Computed values

- Al4C2SO (space group Pm): MACE-MPA-0 (machine-learned potential) mixing energy relative to Al$_2$CO and Al$_2$CS in the R3m structure -3.708 meV/atom